Computed values

Task: estimate the r2SCAN ΔSCF result for an O atom (neighbours Ga at 1.83 Å (which has 4 O), Zn at 1.97 Å (4 O), Zn at 2.07 Å (4 O), Zn at 2.31 Å (4 O)) in amorphous Ga-Zn mixed oxide with a molar Ga-to-Zn ratio of 1:1 (defect-free, melt-quenched sample 3) (remark: not checked against measurements; a learned potential made the glass).
Answer: O 1s core-level shift (CLS) from the mean O binding energy in the pristine film -0.25 eV

Task: estimate the PBEsol ΔSCF on r2SCAN+rVV10 geometries result for an O atom (bonded to C; one of 4 alike) of intact adsorbed Mo(CO)6 on HfO2(001) (monoclinic, fluorinated, bridging F: 7.6 nm⁻²) (adsorbate coverage of 0.95 per nm²) (remark: not checked against measurements; one of several forms of this termination; the surface is metastable, as it has a lower form).
Answer: shift in O 1s binding energy from O bonded to C in gaseous hexacarbonylmolybdenum 0.04 eV

Q: What does PBEsol ΔSCF on HSE06 geometries give for an O atom (bonded to 3 Al at 1.78 to 1.84 Å; 2.5 Å from the defect's centre; 5.3 Å into the amorphous Al2O3 from the interface) at an O vacancy (charge 0; 5.2 Å into the amorphous Al2O3 from the interface) in a stack of amorphous Al2O3 on amorphous SiO2 (remark: atoms' shifts narrowly missed their lab check; one small model of the interface)?
A: The O 1s XPS peak shift toward higher binding energy from the average position inside the amorphous Al2O3 before the defect is introduced is -0.14 eV, the O 1s initial-state shift with respect to the average binding energy in the interior of the amorphous Al2O3 without the defect is 0.16 eV and the screening contribution to the O 1s binding-energy shift with respect to the average inside the a-Al2O3 without the defect is -0.30 eV.

Task: estimate the PBEsol ΔSCF on r2SCAN+rVV10 geometries result for an O atom (in CH3O; bonded to C, and to Si of the surface) of reacted MeOH (split into CH3O (on Si) and H (on C)) on bare (11-20) face of 4H-SiC (adsorbate coverage of 0.93 per nm²) (remark: not checked against measurements; other products may be lower).
Answer: O 1s core-level shift relative to O bonded to H and C in gas-phase methanol -2.41 eV

Q: What does r2SCAN ΔSCF on HSE06 geometries give for an O atom (bonded to 2 Al at 1.70 to 1.72 Å with an angle of 132°; 2.9 Å from the defect's centre; 4.7 Å into the amorphous Al2O3 from the interface) at an O vacancy (charge +2; 1.9 Å into the amorphous Al2O3 from the interface) in a stack of a-Al2O3/bixbyite In2O3(001) (remark: atoms' shifts narrowly missed their lab check; one small model of the interface; includes a wider rearrangement of the stack; includes this model's interface dipole)?
A: The core-level O 1s binding-energy shift (relative to the mean line inside the bixbyite In2O3 without the defect) is -0.03 eV.

Q: What does PBEsol ΔSCF on HSE06 geometries give for an O atom (bonded to 1 H at 0.97 Å, 2 Zn at 2.00 to 2.10 Å and 1 In at 2.24 Å; bonded to the added H; 2.6 Å into the amorphous InGaZnO4 from the interface) at an O vacancy with added H and F (charge +2; 0.9 Å into the amorphous InGaZnO4 from the interface) in a stack of bilayer model 2 of a-SiO2 on top of a-InGaZnO4 (remark: atoms' shifts narrowly missed their lab check; one small model of the interface)?
A: The EB(O 1s, with defect) − EB(O 1s, same atom without defect) is 2.79 eV, the initial-state contribution to the O 1s core-level shift relative to the same atom without the defect is 2.10 eV and the final-state contribution to the O 1s core-level shift relative to the same atom without the defect is 0.69 eV.

Task: estimate the r2SCAN ΔSCF on r2SCAN+rVV10 geometries result for an O atom (bonded to C and Hf, and to Ru of the surface) of intact adsorbed Hf(MeCp)2Me(OMe) on Ru(0001) (clean surface) (adsorbate coverage of 0.63 per nm²) (remark: not checked against measurements; partly dissociated, with a bond stretched by over 18%; at best metastable, as a reacted form is lower).
Answer: core-level O 1s binding-energy shift (relative to O bonded to C and Hf in gaseous Hf(MeCp)2Me(OMe), after adding the adsorbate-free surface's work function) 0.35 eV, initial-state part of the O 1s shift (relative to O bonded to C and Hf in gaseous Hf(MeCp)2Me(OMe), after adding the adsorbate-free surface's work function) 2.72 eV and final-state (screening) part of the O 1s shift (relative to O bonded to C and Hf in gaseous Hf(MeCp)2Me(OMe), after adding the adsorbate-free surface's work function) -2.37 eV

Q: What does HSE06 ΔSCF on r2SCAN geometries give for an O atom (neighbours Zn at 1.98 Å (which has 4 O), Zn at 2.01 Å (4 O), Zn at 2.02 Å (4 O), Zn at 2.14 Å (4 O), Zn at 2.24 Å (4 O); 2.37 Å from the defect) at an O vacancy (charge +2; the missing O was bonded to 4 Zn; nearest metals Zn at 1.7 Å, Zn at 2.4 Å, Zn at 2.7 Å, Zn at 2.9 Å and In at 3.1 Å) in amorphous In-Zn mixed oxide with a molar In-to-Zn ratio of 1:5 (remark: not checked against measurements; a learned potential made the glass; includes a lasting rearrangement of the glass; without the cell's charged background, about 0.2 eV higher per unit of positive charge)?
A: The O 1s core-level shift (CLS) from the mean O binding energy in the pristine film is 0.57 eV.

Q: What does PBEsol ΔSCF on HSE06 geometries give for an O atom (bonded to 1 H at 0.97 Å and 2 Hf at 2.00 to 2.30 Å; bonded to the added H; 0.2 Å into the monoclinic HfO2 from the interface) at interstitial H (charge +1; 0.5 Å into the amorphous SiO2 from the interface) in a stack of monoclinic HfO2(001)/amorphous SiO2 stack (remark: atoms' shifts narrowly missed their lab check; one small model of the interface)?
A: The O 1s binding energy shift with respect to the average peak position within the monoclinic HfO2 without the defect is 1.99 eV, the O 1s binding-energy shift excluding final-state screening, referenced to the average inside monoclinic HfO2 without the defect is 1.11 eV and the O 1s ΔBE, final-state part (ref. mean line inside defect-free m-HfO2) is 0.88 eV.

Task: estimate the HSE06 ΔSCF on r2SCAN geometries result for an O atom (of a hydroxyl; neighbours Ga at 1.87 Å (which has 4 O), Ga at 2.29 Å (5 O); H at 0.969 Å; 0.97 Å from the defect) at interstitial H (charge -1; as a hydroxyl; nearest metals Ga at 2.4 Å, Ga at 2.6 Å, Ga at 2.7 Å, Ga at 2.7 Å and Ga at 2.8 Å) in amorphous In-Ga mixed oxide with a molar In-to-Ga ratio of 1:5 (remark: a learned potential made the glass; metals trap two of the electrons, and in HSE06 such forms are almost never as stable as charge +1; without the cell's charged background, about 0.2 eV higher per unit of positive charge).
Answer: O 1s core-level shift (CLS) from the mean O binding energy in the pristine film 1.13 eV

Task: estimate the PBEsol ΔSCF on r2SCAN+rVV10 geometries result for an O atom (bonded to C and Al, and to Ge of the surface) of intact adsorbed AlMe2(OiPr) on bare Ge(100), with buckled dimers (p(2×2)) (coverage 0.78 per nm²) (remark: not checked against measurements).
Answer: O 1s XPS chemical shift vs. the O atom bonded to C and Al in gas-phase dimethylaluminium isopropoxide (DMAI) -0.18 eV

Task: estimate the HSE06 ΔSCF result for an O atom (bonded to 1 H at 0.97 Å and 2 In at 2.10 to 2.15 Å; bonded to the added H; 1.1 Å into the amorphous In3GaZn2O8 from the interface) at an O vacancy with added 2 H (charge +4; 2.3 Å into the amorphous In3GaZn2O8 from the interface) in a stack of a-Al2O3 on a-In3GaZn2O8 (remark: atoms' shifts narrowly missed their lab check; one small model of the interface; includes a wider rearrangement of the stack; an unsure alignment; the passivant doesn't stay bonded at the defect; the defect has rebonded away from its first site).
Answer: O 1s XPS peak shift toward higher binding energy from the average position inside the amorphous In3GaZn2O8 before the defect is introduced 2.51 eV

Task: estimate the r2SCAN ΔSCF result for an O atom (neighbours In at 2.12 Å (which has 5 O), In at 2.13 Å (6 O), In at 2.22 Å (4 O), In at 2.52 Å (6 O); 3.56 Å from the defect) at an O vacancy holding one H (charge -1; as H on metal; the missing O was bonded to 3 In; nearest metals In at 1.8 Å, In at 2.2 Å, In at 2.2 Å, In at 2.9 Å and In at 3.6 Å) in amorphous indium gallium zinc oxide with an atomic ratio of In:Ga:Zn = 10:1:1 (remark: not checked against measurements; a learned potential made the glass; it may ionize in a larger cell; metals trap two of the electrons, and in HSE06 such forms are almost never as stable as charge +1; without the cell's charged background, about 0.2 eV higher per unit of positive charge).
Answer: O 1s core-level shift (CLS) from the mean O binding energy in the pristine film -0.63 eV

Task: estimate the r2SCAN ΔSCF result for an O atom (neighbours Ga at 1.83 Å (which has 4 O), Ga at 1.87 Å (5 O), Ga at 1.88 Å (4 O)) in amorphous Ga-Zn oxide (Ga:Zn = 5:1) (defect-free, quenched sample 4) (remark: not checked against measurements; a learned potential made the glass).
Answer: O 1s core-level shift (CLS) from the mean O binding energy in the pristine film 0.42 eV

Q: What does r2SCAN ΔSCF on r2SCAN+rVV10 geometries give for an O atom (bonded to O, and to Si of the surface; one of 2 alike) of intact adsorbed O3 on beta-Si3N4 (10-10) (clean surface) (adsorbate coverage of 0.76 per nm²) (remark: not checked against measurements; a bond of the surface opens; less sure, as electrons probably drifted into a level that the hole pulls down)?
A: The chemical shift ΔEb of the oxygen 1s binding energy relative to oxygen bonded to oxygen in O3 vapour is -3.47 eV and the final-state part of ΔBE(O 1s) vs. O bonded to O in O3(g) is -2.34 eV.

Task: estimate the LAK ΔSCF on r2SCAN geometries result for an O atom (neighbours Ga at 1.86 Å (which has 5 O), Ga at 1.90 Å (5 O), In at 2.27 Å (6 O)) in amorphous indium gallium zinc oxide with an atomic ratio of In:Ga:Zn = 3:2:1 (defect-free, melt-quenched sample 8) (remark: not checked against measurements; a learned potential made the glass).
Answer: O 1s core-level shift (CLS) from the mean O binding energy in the pristine film -0.50 eV

Task: estimate the PBEsol ΔSCF on HSE06 geometries result for an O atom (bonded to 1 Ga at 1.87 Å and 2 In at 2.07 to 2.22 Å; 3.4 Å from the defect's centre; 3.1 Å into the amorphous In3GaZn2O8 from the interface) at an O vacancy with added 2 H (charge +2; 1.3 Å into the amorphous In3GaZn2O8 from the interface) in a stack of a-HfO2 on a-In3GaZn2O8 (remark: atoms' shifts narrowly missed their lab check; one small model of the interface).
Answer: O 1s XPS peak shift toward higher binding energy from the average position inside the amorphous In3GaZn2O8 before the defect is introduced 0.16 eV, O 1s initial-state shift with respect to the average binding energy in the interior of the amorphous In3GaZn2O8 without the defect 0.31 eV and screening contribution to the O 1s binding-energy shift with respect to the average inside the a-In3GaZn2O8 without the defect -0.15 eV